Simulation summary

Compound & Case & Functional & Remark & Result \\
\hline
model 3 of a 4H-SiC slab with SiO$_2$-covered polar surfaces & O atom (bonded to 1 C at 1.46 Å and 1 Si at 1.65 Å with an angle of 110°; 0.6 Å into the amorphous SiO2 from the interface at the C face (000-1) of 4H-SiC) in a stack & PBEsol ΔSCF on HSE06 geometries & atoms' shifts narrowly missed their lab check; one small model of the interface & O 1s core-electron binding energy shift (ΔCEBE), with the a-SiO$_2$ interior average set to zero -0.87 eV; O 1s BE shift due to initial-state effects, relative to the average BE inside the a-SiO$_2$ layer 0.25 eV; electronic relaxation contribution to the O 1s BE shift from the average over interior oxygen atoms of the amorphous SiO$_2$ -1.12 eV \\
gas-phase reaction Y(iPr)3 → YH(iPr)2 + propene & - & r2SCAN-D4//PBE0-D3(BJ) & not checked against measurements & ΔH$_{rxn}$ at 298 K 102.8 kJ mol⁻¹ \\
the gas-phase dissociative electron attachment e⁻ + RhCp(CO)(NMe3) → Rh(CO)(NMe3)⁻ + Cp & - & ωB97M-V//ωB97X-D3(BJ) & not checked against measurements & thermochemical threshold at 0 K 2.49 eV \\
a-Ga-Zn-O (cation ratio Ga:Zn = 1:5) & Ga atom (neighbours O at 1.82, 1.86, 1.86 and 1.91 Å; nearest metal Zn at 2.82 Å; 2.09 Å from the defect) at an O vacancy (charge +1; the missing O was bonded to 2 Ga and 1 Zn; nearest metals Ga at 1.6 Å, Zn at 1.8 Å, Ga at 2.1 Å, Zn at 3.4 Å and Zn at 3.4 Å) & LAK on r2SCAN geometries & not checked against measurements; a learned potential made the glass; the isotropic part lacks core polarization; this form is never the stable one in HSE06 & isotropic average Tr(A)/3 of the ⁶⁹Ga hyperfine tensor -32.0 MHz; principal value of A(⁶⁹Ga) with the smallest magnitude -31.3 MHz; ⁶⁹Ga hyperfine principal value (intermediate in magnitude) -31.9 MHz; largest-magnitude principal value of the ⁶⁹Ga hyperfine tensor -32.8 MHz \\